Simulation summary

Formula; Symmetry; Functional; Computed smallest direct gap [eV]
Al₂Ga₃B₃N₈; Pmm2; HSE06@PBE; 3.084
half-Heusler HfNiSn; F-43m; GW (G₀W₀@PBE); 1.855